Pt substituting for Mo in amorphous MoN, unweighted average over sites
functional: r²SCAN
remark: not checked against measurements; a learned potential made the glass; sites were chosen for an easy hop of the host's atom
jump barrier into an adjacent molybdenum vacancy: 0.61 eV

La substituting for Mo in amorphous MoN, unweighted average over sites
functional: r²SCAN
remark: not checked against measurements; a learned potential made the glass; some hops end in hardly any well; only 1 site gave a value; sites were chosen for an easy hop of the host's atom
jump barrier into an adjacent molybdenum vacancy: 0.20 eV
vacancy-assisted diffusion activation energy measured from the Mo self-diffusion value (difference of migration barriers, less the binding to the vacancy): -2.17 eV